{"formula": "Cd₇S₄Te₃", "sg": "Imm2", "xc": "PET-MAD-S 1.6 (machine-learned potential)", "cell volume per atom [A^3/atom]": 29.2}
{"formula": "BiSeO", "sg": "I4/mmm", "xc": "EV93", "remark": "doubtful", "hole effective mass (harmonic mean over directions) [m₀]": 0.669}
{"formula": "WMoRu4Cu2", "sg": "Amm2", "xc": "DFT (r2SCAN)", "cell volume per atom [A^3/atom]": 13.5}
{"formula": "Ba2SrPbTe4", "sg": "P2/m", "xc": "DFT (r2SCAN)", "hole effective mass (harmonic mean over directions) [m₀]": 0.640}
{"formula": "Li₂GeSe₃", "sg": "Imm2", "case": "(001) plane strained biaxially by -1%", "xc": "rSCAN", "computed direct gap Eg,dir [eV]": 0.975}
{"formula": "AlNbO4", "sg": "I41md", "xc": "DFT-PBEsol", "remark": "without LO-TO splitting", "highest optical phonon frequency at Γ [1/cm]": 847}
{"formula": "VW2", "sg": "C2/m", "xc": "DFT-PBEsol", "lowest zone-center optical phonon frequency (negative if imaginary) [1/cm]": 150.5}
{"formula": "Mg₅S₃SeTe", "sg": "Imm2", "case": "at a pressure of 2 GPa", "xc": "hybrid DFT (HSE06)", "computed band-gap energy [eV]": 2.64}
{"formula": "Sr₆AlFeO₂", "sg": "Fm3̄m", "case": "-1% uniaxial deformation along [111]", "xc": "DFT (r2SCAN)", "remark": "doubtful: the cells may be in different spin or electronic states, so their differences needn't come from the stated change", "E(ε) − E(0) [meV/atom]": -31.24}
{"formula": "Al₃B₄N₇", "sg": "R3m", "case": "at a pressure of 2.5 GPa", "xc": "sX-LDA", "computed band-gap energy [eV]": 4.07}
{"formula": "Ba₂CuNiO₄", "sg": "C2/m", "case": "(001) plane strained biaxially by -1%", "xc": "hybrid DFT (HSE06)", "computed band-gap energy [eV]": 2.95}
{"formula": "CuAl", "sg": "P4/mmm", "xc": "DFT (r2SCAN)", "N(E) within ~0.2 eV of EF [states/eV per atom]": 0.255, "mean Fermi velocity ⟨vF⟩ [10⁵ m/s]": 9.688}